Crystal & Space group & System & Theory & Remark & Result \\
\hline
free-standing rutile (P42/mnm) GeO$_{2}$(100) slab with 6 cation layers & - & 2×2 cell, with 5 H2O taken up on each face per 51 Å² cell & r2SCAN+rVV10 & not checked against measurements & energy relative to the bulk rutile (P42/mnm) phase and free H2O at 0 K -96.1 meV per cation \\
fluorine at the [1$\bar{1}$0] tilt Σ11 (113) symmetric coincidence-site-lattice grain boundary in FCC Au & - & most stable site, one solute atom per 0.71 nm² & r2SCAN meta-GGA & - & shortest F-Au distance from the solute 2.30 Å; Bader charge of the F solute -0.69 e; Voronoi volume of the F solute 18.0 Å³ \\
amorphous 1:4:1 indium-gallium-zinc oxide & - & O atom (neighbours Ga at 1.85 Å (which has 4 O), Ga at 2.01 Å (5 O), In at 2.04 Å (6 O)), defect-free, quenched sample 7, 1 eV broadening, energy scale calibrated to ZnO's measured peak & LAK with a full core hole on r2SCAN geometries & such values missed their lab check; a learned potential made the glass & onset of the O K-edge absorption (where the cross-section reaches 0.25 Mb) 532.22 eV; centroid of the O K-edge absorption (over 528 to 548 eV) 538.71 eV; peak energy of the O K-edge absorption (1st of 2 peaks) 533.9 eV; peak energy of the O K-edge absorption (2nd of 2 peaks) 537.6 eV \\
hydroxylated α-Al$_{2}$O$_{3}$(0001), with 15.3 bridging OH per nm² & - & reaction O-H* + SiI4 → O-SiI3* + HI (first ligand exchange), 1.37 nm² cell & transition-state theory on HSE06-D3(BJ)//r2SCAN+rVV10 & r2SCAN+rVV10 missed its lab check on barriers & log10 of the rate constant of crossing the barrier in s⁻¹ (from the adsorbed state, 300 °C) 2.3; log10 of the rate constant of crossing the barrier in s⁻¹ (from the adsorbed state, 400 °C) 3.8 \\
intermediate of the gas-phase ligand exchange Ta((CH3)3CN)(N(CH3)2)3 + SiH2I2 → Ta((CH3)3CN)(N(CH3)2)2I + SiH2IN(CH3)2 & - & singlet, with both the old and the new bonds & ωB97X-D3(BJ) & - & Si-N distance (bond that the reaction forms) 1.94 Å; Si-N Mayer bond order (bond that the reaction forms) 0.67 \\
reaction Co(iPr-amd)2* → Co(CH3CH(CH3)NC(CH2)NCH(CH3)CH3)(iPr-amd)* + H* on Co/Si-terminated CoSi2(110) & - & iPr-amd: N,N'-diisopropylacetamidinate & rev-vdW-DF2 & this method puts whole depositions too far uphill & reaction energy (each species adsorbed separately) -0.19 eV \\
gas-phase dissociative electron attachment e⁻ + GaMe2Ph → GaMe2 + Ph⁻ & - & - & CCSD(T)//ωB97X-D3(BJ) & not checked against measurements & thermochemical threshold energy at 0 K 2.73 eV \\
bare GaAs(110) & - & band of the symmetric C-H stretch of CH3 bonded to Si (3 modes per cell) at the reacting site after the step SiMe3(NMe2) → SiMe3* + NMe2*, 1.4 nm² cell & r2SCAN+rVV10 & the product may have lower forms & harmonic wavenumber of the band's lowest mode 2985 cm-1; harmonic wavenumber of the band's highest mode 3010 cm-1 \\
wurtzite GaN & P63mc & Be on Ga's site next to Sc on Ga's site, charge -1, atom: Be with 4 N at 1.79 to 1.88 Å, part of the defect & r2SCAN ΔSCF & such values missed their lab check, which had only other elements & core-level Be 1s binding-energy shift (relative to Be on Ga's site at charge -1) -0.03 eV \\
monoclinic ZrO$_{2}$ & - & interstitial carbon, net spin 1 μB at charge +1 and 0 μB at charge 0 & DD-r2SCAN & one charge is never the lowest (negative U) & transition level above valence band (+1/0) 4.07 eV; transition level below conduction band (+1/0) 1.94 eV \\
aqueous cleavage of the Ge-Ge bond of GeH(GeH$_{3}$)$_{2}$-GeH$_{3}$ (a cluster model of germanium) by acid hydrolysis with H$_{3}$O⁺ & - & 3 further explicit waters, etchant at 1 mol/L, dissociative path & r2SCAN-D4/SMD//B3LYP-D4 & this method missed its lab check & Gibbs energy of the reactant complex relative to the separated reactants (25 °C) 32.3 kJ/mol; Gibbs energy of the first transition state relative to the separated reactants (Ge-Ge breaks and H transfer, 25 °C) 182.2 kJ/mol; Gibbs energy of the intermediate relative to the separated reactants (with the bond broken and nothing in its place, 25 °C) 141.8 kJ/mol; Gibbs energy of the product complex relative to the separated reactants (25 °C) 56.5 kJ/mol \\
reaction Rh(C2H4)2(acac)* → Rh(CH3C(O)CHC(CH2)O)(C2H4)2* + H* on Rh(211) precovered with 5.6 Al per nm² & - & 1.78 nm² cell, acac: acetylacetonate & harmonic transition-state theory on r2SCAN+rVV10//rev-vdW-DF2 & the same calculation in rev-vdW-DF2 missed its lab check on clean surfaces' barriers; it may split as it lands; the slab's lower magnetic state isn't used; may be too fast, as any rise to the separated fragments isn't counted & log10 of the forward rate constant in s⁻¹ (200 °C) 11.5; log10 of the forward rate constant in s⁻¹ (300 °C) 11.5; log10 of the forward rate constant in s⁻¹ (400 °C) 11.5 \\